{"formula": "oxygen vacancy (V_O) close to the interface between amorphous HfO2 and amorphous SiO2 (model 2)", "case": "5.4 Å into the amorphous HfO2 from interface 1, total charge 0, reaction: among the atoms of the O vacancy + H2, a step that breaks Hf-H, Hf-H, Hf-H and Hf-O and forms Hf-H, Hf-H, Hf-O, Hf-H and Hf-O", "xc": "RPBE + transition-state theory with a kT/h prefactor", "remark": "one path at one site in one model; a more direct path may be much lower; not checked against measurements", "lg(kf/s⁻¹), ZPE-corrected, at 125 °C": 0.4, "lg(kf/s⁻¹), ZPE-corrected, at 400 °C": 5.7, "common logarithm of the zero-point-corrected back-reaction rate in s⁻¹ at 125 °C": 0.9, "common logarithm of the zero-point-corrected back-reaction rate in s⁻¹ at 400 °C": 6.0}
{"formula": "an O vacancy near the interface of SiO2 on the polar faces of GaN", "case": "1.1 Å into the amorphous SiO2 from interface 2, the N face, (000-1), of GaN against SiO2, total charge 0, reaction: Si-Si + a free H atom → Si• + H-Si, or a bridge of H", "xc": "r²SCAN + transition-state theory with a kT/h prefactor", "remark": "one path at one site in one model; not checked against measurements", "lg(kf/s⁻¹), ZPE-corrected, at 125 °C": 5.3, "lg(kf/s⁻¹), ZPE-corrected, at 400 °C": 8.6, "common logarithm of the zero-point-corrected back-reaction rate in s⁻¹ at 125 °C": -6.8, "common logarithm of the zero-point-corrected back-reaction rate in s⁻¹ at 400 °C": 1.5}
{"formula": "twofold-coordinated O with a dangling bond (bonded to two Hf) near the a-HfO2/monolayer-MoS2 interface", "case": "1.2 Å into the amorphous HfO2 from interface 1, total charge 0, reaction: O-H + H′2 → O-H′ + HH′", "xc": "HSE06+D3(BJ) + transition-state theory with a kT/h prefactor", "remark": "one path at one site in one model; not checked against measurements", "lg(kf/s⁻¹), ZPE-corrected, at 125 °C": -1.8, "lg(kf/s⁻¹), ZPE-corrected, at 400 °C": 4.5, "common logarithm of the zero-point-corrected back-reaction rate in s⁻¹ at 125 °C": -1.8, "common logarithm of the zero-point-corrected back-reaction rate in s⁻¹ at 400 °C": 4.4}
{"formula": "Si dangling bond back-bonded to three O atoms near the SiO2/Si(001) interface", "case": "3.1 Å into the amorphous SiO2 from interface 1, total charge 0, reaction: Si• + HF → Si-F + H", "xc": "r²SCAN + transition-state theory with a kT/h prefactor", "remark": "one path at one site in one model; not checked against measurements", "lg(kf/s⁻¹), ZPE-corrected, at 125 °C": 4.3, "lg(kf/s⁻¹), ZPE-corrected, at 400 °C": 8.0}
{"formula": "a Ge dangling bond (backed by two Si and one Ge) near the interface of SiO2 on relaxed Si0.5Ge0.5(001)", "case": "0.5 Å into the Si0.5Ge0.5 from interface 2, total charge +1, reaction: Ge-H + H on an anion → bare Ge + H2", "xc": "HSE06 + transition-state theory with a kT/h prefactor", "remark": "one path at one site in one model; this method missed its lab check", "lg(kf/s⁻¹), ZPE-corrected, at 125 °C": 6.6, "lg(kf/s⁻¹), ZPE-corrected, at 400 °C": 9.4, "common logarithm of the zero-point-corrected back-reaction rate in s⁻¹ at 125 °C": 9.0, "common logarithm of the zero-point-corrected back-reaction rate in s⁻¹ at 400 °C": 10.8}
{"formula": "a Ga dangling bond (backed by two As and one O) near the interface of Al2O3 on cation-terminated In0.5Ga0.5As(001)", "case": "0.5 Å into the In0.5Ga0.5As from interface 1, the upper cation-terminated (001) face of In0.5Ga0.5As against Al2O3, total charge 0, reaction: Ga-H + H′2 → Ga-H′ + HH′", "xc": "RPBE + transition-state theory with a kT/h prefactor", "remark": "one path at one site in one model; not checked against measurements", "lg(kf/s⁻¹), ZPE-corrected, at 125 °C": -2.1, "lg(kf/s⁻¹), ZPE-corrected, at 400 °C": 4.3, "common logarithm of the zero-point-corrected back-reaction rate in s⁻¹ at 125 °C": -2.9, "common logarithm of the zero-point-corrected back-reaction rate in s⁻¹ at 400 °C": 3.8}
{"formula": "near-interface Ge dangling bond backed by three Ge, SiO2 on Ge(001)", "case": "1.1 Å into the Ge from interface 2, total charge 0, reaction: Ge-H → bare Ge + H in a nearby bond", "xc": "r²SCAN + transition-state theory with a kT/h prefactor", "remark": "one path at one site in one model; not checked against measurements", "lg(kf/s⁻¹), ZPE-corrected, at 125 °C": -10.4, "lg(kf/s⁻¹), ZPE-corrected, at 400 °C": -0.6}
{"formula": "regular Si-O bond near the interface of SiO2 on Si0.75Ge0.25(001) strained to Si", "case": "0.8 Å into the amorphous SiO2 from interface 1, total charge 0, reaction: Si-O + NH3 → Si-NH2 + H-O", "xc": "RPBE + transition-state theory with a kT/h prefactor", "remark": "one path at one site in one model; may include a change elsewhere in the stack; not checked against measurements", "lg(kf/s⁻¹), ZPE-corrected, at 125 °C": -13.5, "lg(kf/s⁻¹), ZPE-corrected, at 400 °C": -2.5, "common logarithm of the zero-point-corrected back-reaction rate in s⁻¹ at 125 °C": 10.1, "common logarithm of the zero-point-corrected back-reaction rate in s⁻¹ at 400 °C": 11.5}
{"formula": "near-interface Ge dangling-bond defect backed by one Ge and two Si at SiO2 on relaxed Si0.25Ge0.75(001)", "case": "1.4 Å into the Si0.25Ge0.75 from interface 1, total charge 0, reaction: Ge-H → bare Ge + H in a nearby bond", "xc": "RPBE + transition-state theory with a kT/h prefactor", "remark": "one path at one site in one model; more than one step, with one saddle converged; the same calculation in HSE06 missed its lab check", "lg(kf/s⁻¹), ZPE-corrected, at 125 °C": -10.4, "lg(kf/s⁻¹), ZPE-corrected, at 400 °C": -0.6, "common logarithm of the zero-point-corrected back-reaction rate in s⁻¹ at 125 °C": 7.8, "common logarithm of the zero-point-corrected back-reaction rate in s⁻¹ at 400 °C": 10.1}
{"formula": "O vacancy near the interface of HfO2 on SiO2 on Si(110)", "case": "0.4 Å into the amorphous SiO2 from interface 3, the second interface of SiO2 with HfO2, total charge 0, reaction: Si-Si + H2 → Si-H + H-Si", "xc": "RPBE + transition-state theory with a kT/h prefactor", "remark": "one path at one site in one model; the reactants have a lower arrangement; not checked against measurements", "lg(kf/s⁻¹), ZPE-corrected, at 125 °C": -12.4, "lg(kf/s⁻¹), ZPE-corrected, at 400 °C": -1.8}
{"formula": "near-interface N vacancy in Al2O3/GaN(0001)", "case": "6.1 Å into the GaN from interface 2, the N face, (000-1), of GaN against Al2O3, total charge +2, reaction: H in the N vacancy → the vacancy + H on a nearby anion", "xc": "r²SCAN + transition-state theory with a kT/h prefactor", "remark": "one path at one site in one model; not checked against measurements", "lg(kf/s⁻¹), ZPE-corrected, at 125 °C": -16.2, "lg(kf/s⁻¹), ZPE-corrected, at 400 °C": -4.1}
{"formula": "a C dangling bond (backed by three Si) near the interface of SiO2 on the polar faces of 4H-SiC", "case": "0.8 Å into the 4H-SiC from interface 2, the C face, (000-1), of 4H-SiC against SiO2, total charge -1, reaction: C-H + H in a bond of the channel → bare C + H2", "xc": "r²SCAN + transition-state theory with a kT/h prefactor", "remark": "one path at one site in one model; the bonds that change differ from those named; more than one step, with one saddle converged; only one step of a longer route, starting from an intermediate; the bond breaks after this top; the same calculation in HSE06 missed its lab check", "lg(kf/s⁻¹), ZPE-corrected, at 125 °C": -28.8, "lg(kf/s⁻¹), ZPE-corrected, at 400 °C": -11.5, "common logarithm of the zero-point-corrected back-reaction rate in s⁻¹ at 125 °C": -13.7, "common logarithm of the zero-point-corrected back-reaction rate in s⁻¹ at 400 °C": -2.6}
{"formula": "a Si dangling bond (backed by two Si and one O) near the interface of Al2O3 on Si(001)", "case": "0.6 Å into the Si from interface 2, the lower (001) face of Si against Al2O3, total charge 0, reaction: Si-H → H in one of that atom's back bonds", "xc": "HSE06 + transition-state theory with a kT/h prefactor", "remark": "one path at one site in one model; this method missed its lab check", "lg(kf/s⁻¹), ZPE-corrected, at 125 °C": -13.0, "lg(kf/s⁻¹), ZPE-corrected, at 400 °C": -2.2}
{"formula": "V_S near the a-SiO2/1L-MoS2 interface", "case": "1.5 Å into the monolayer MoS2 from interface 2, total charge +1, reaction: H in the S vacancy → the vacancy + H on a nearby anion", "xc": "HSE06+D3(BJ) + transition-state theory with a kT/h prefactor", "remark": "one path at one site in one model; may include a change elsewhere in the stack; not checked against measurements", "lg(kf/s⁻¹), ZPE-corrected, at 125 °C": -8.9, "lg(kf/s⁻¹), ZPE-corrected, at 400 °C": 0.2, "common logarithm of the zero-point-corrected back-reaction rate in s⁻¹ at 125 °C": 1.0, "common logarithm of the zero-point-corrected back-reaction rate in s⁻¹ at 400 °C": 6.1}
{"formula": "O-vacancy defect near the interface between HfO2 and Si(001)", "case": "2.7 Å into the amorphous HfO2 from interface 1, the upper (001) face of Si against HfO2, total charge +1, reaction: H in the O vacancy → the vacancy + H on a nearby anion", "xc": "HSE06 + transition-state theory with a kT/h prefactor", "remark": "one path at one site in one model; not checked against measurements", "lg(kf/s⁻¹), ZPE-corrected, at 125 °C": -20.5, "lg(kf/s⁻¹), ZPE-corrected, at 400 °C": -6.6, "common logarithm of the zero-point-corrected back-reaction rate in s⁻¹ at 125 °C": 3.0, "common logarithm of the zero-point-corrected back-reaction rate in s⁻¹ at 400 °C": 7.3}